DFT results

| formula | case | functional | remark | result |
|---|---|---|---|---|
| clean W(110) | reaction [C2H5O]* + Hf(NMe2)4 → NMe2* + [C2H5O]Hf(NMe2)3 (Hf(NMe2)4 = tetrakis(dimethylamido)hafnium) at a full inhibitor layer of ethanol (bound by EtOH → C2H5O* + ½ H2; 6.7 per nm²), lateral cell area: 1.48 nm² | optB88-vdW//r2SCAN+rVV10 | not checked against measurements; the separated products may be too high | reaction energy (from the separated reactants to the separated products) 1.05 eV |
| dissociative attachment process e + FeOCl2 → Cl + FeOCl⁻ in the gas phase | - | B2GP-PLYP-D3(BJ)//ωB97X-D3(BJ) | not checked against measurements; spin-contaminated | thermochemical threshold energy at 0 K -1.15 eV |
| H-terminated Si0.5Ge0.5(100)-(2×1) (one H per dimer atom) | C atom (in CO; bonded to O, and to Si and Ge of the surface) of reacted CO (inserted into a surface Ge-Si bond), surface coverage 0.82 nm⁻² | HSE06 ΔSCF on r2SCAN+rVV10 geometries | not checked against measurements; one random arrangement of the alloy; other products may be lower; less sure, as electrons probably drifted into a level that the hole pulls down | core-level C 1s binding-energy shift (relative to C bonded to O in gaseous CO) -6.10 eV |
| single K atom on free-standing graphene with a C monovacancy | - | rev-vdW-DF2 on r2SCAN+rVV10 geometries | not checked against measurements | barrier to pass through the sheet from where it lands 8.59 eV |
| reaction Rh(acac)(CO)* → Rh(acac)* + CO* on Al/Rh-terminated RhAl(110) | acac: acetylacetonate | RPBE//rev-vdW-DF2 | an earlier saddle may be higher | activation barrier from the adsorbed reactant 0.74 eV |
| SiO2 on Si(001) (model 3) | Si dangling bond (backed by three Si, a centre of the Pb family) with N in place of the Si (charge 0; 1.1 Å into the Si from the interface; nearest its centre are N at 0.0 Å, Si at 1.8 Å and Si at 1.8 Å) in a stack | PBEsol on HSE06 geometries | atoms' shifts narrowly missed their lab check; one small model of the interface | initial-state Si 2p binding-energy shift caused by the defect (one atom 3.4 Å from the defect's centre, the higher in value of 2 sorts there) 0.03 eV; initial-state Si 2p binding-energy shift caused by the defect (one atom 3.6 Å from the defect's centre) 0.05 eV; initial-state Si 2p binding-energy shift caused by the defect (one atom 3.7 Å from the defect's centre, the lower in value of 2 sorts there) 0.09 eV; initial-state Si 2p binding-energy shift caused by the defect (one atom 3.7 Å from the defect's centre, the higher in value of 2 sorts there) 0.16 eV; initial-state Si 2p binding-energy shift caused by the defect (one atom 3.8 Å from the defect's centre) 0.18 eV; initial-state Si 2p binding-energy shift caused by the defect (one atom 4.0 Å from the defect's centre) -0.08 eV |
| clean Cu(111) | ordered monolayer of the alkyne C12H5F17 (R-C≡CH → RCC* + ½ H2, R = 1H,1H,2H,2H-perfluorodecyl), surface density 2.6 molecules per nm², 1 in each cell | rev-vdW-DF2 | - | number of gauche bonds in the tails 0 per cell; mean number of bonds to the surface 4 per molecule; mean bond length from the molecule's C to the surface's Cu 2.11 Å |
| interstitial Ir in organosilicate glass (SiCOH) with a CH3/Si ratio of 2/3 | in the 0 charge state, mean over the most stable site of each cell | PBEsol on r2SCAN geometries | not checked against measurements; the glass is a bond-switching model | solution energy (against bulk Ir) 4.26 eV; solution energy (against a free Ir atom) -4.12 eV |
| NiF2(110) slab | reaction Ni* + 2 F* + 2 SiCl4(g) → Ni vacancy + NiCl2(g) + 2 SiFCl3(g) at a top Ni atom (originally bonded to 5 F), lateral cell area of 1.20 nm² | HSE06-D3(BJ)//r2SCAN+rVV10 | r2SCAN+rVV10 missed its lab check on which materials etch | overall reaction energy per atom removed 3.09 eV |
| an extra La atom in amorphous Ga2O3 | mean over cells' lowest sites | DD-PBE0 on r2SCAN geometries | not checked against measurements; a learned potential made the glass; a charge between them is left out, as it didn't stay on the guest | transition level above valence band (+3/+1) 3.72 eV |
| Cu surface vacancy on C2/m CuAl(20-1) with Al/Cu termination | ideal cut, cell with β = 125° | PBEsol + transition-state theory with r2SCAN vibrations | the same calculation in r2SCAN missed its lab check on pure metals' adatoms; a lower path may exist; a lower form of the defect may exist; another, rearranged cut of this plane is lower; this ideal face wouldn't be stable in equilibrium | log10 of the defect's own diffusion coefficient in cm²/s at 300 °C (across [0-10]) -12.1; log10 of the surface mass-transport diffusivity δD in cm³/s at 100 °C (across [0-10], stoichiometric crystal) -28.7; log10 of the surface mass-transport diffusivity δD in cm³/s at 300 °C (across [0-10], stoichiometric crystal) -21.4; log10 of the surface mass-transport diffusivity δD in cm³/s at 400 °C (across [0-10], stoichiometric crystal) -19.3 |
| adsorbed SiH2OH on the Mo–Si-terminated t-MoSi2(110) surface (t = tetragonal) | - | rev-vdW-DF2 | this method missed its lab check | formation energy (against H2O(g), SiH4(g) and H2(g)) -1.85 eV |